First-principles data

GaLa₃I₃ in I4₁32 by r²SCAN+rVV10 => formation energy per atom -1.4 eV per atom
ordered BaGa₂.₅Al₁.₅ in Ibam by r²SCAN => bare intraband plasma frequency ħω_p 3.94 eV, smallest principal Drude plasma energy ħω_p 2.40 eV, first (lowest) plasmon energy 12.02 eV, solar energy absorption of an opaque layer 39 %, luminous transmittance of a 10 nm thick film 15 %, energy width ΔE of the hyperbolic window 0.00 eV
InAu₆Sb in P4/mmm by r²SCAN => formation energy per atom 0.0 eV per atom
KNpSn2Cl8 in P-1 by r²SCAN+rVV10 => on-site magnetic moment m_Np 3.69 Bohr magnetons
Ir₃Ta₂MgSb₃ in Cc by r²SCAN => minimum Ta–Ir interatomic distance 2.58 Å, minimum Ir–Sb interatomic distance 2.64 Å, minimum Mg–Ir interatomic distance 2.77 Å
AlLiSi₄O₁₀ petalite by r²SCAN => effective electron mass at 5° to the a* axis 0.55 m0, effective mass of electrons in the plane perpendicular to that direction 0.54 m0
CsV4Se8O24Cl in I4 by r²SCAN+U => m* of holes parallel to the (001) plane 22 m0, hole eff. mass (c direction) 41 m0
GaInLa₂Se₅ in Cmc2₁ by r²SCAN+rVV10 => elastic tensor component C44 1.8 GPa, elastic tensor component C55 40.4 GPa, elastic tensor component C66 0.0 GPa
Rb2SbCl3F2 in P-1 by HSE => calculated electronic band gap 3.7 eV
CuGa2AsS2 in I-4m2 by r²SCAN => modulus of rigidity 40.8 GPa, E-modulus 105 GPa, Poisson's ratio 0.28, calculated density 4.74 g/cm³, B 79.6 GPa, universal anisotropic index 0.67
AlPd₂Mg₃Y₃ in P-62m by r²SCAN => interband contribution to ε2 at 3 eV 11, interband contribution to ε2 at 5 eV 5.9
BaTlSBr in R3m by r²SCAN+rVV10 => convex hull distance ΔE_hull 63 meV/atom, energy of cohesion 3.95 eV per atom, calculated density 5.38 g/cm³, E_form (SOC) -1.627 eV per atom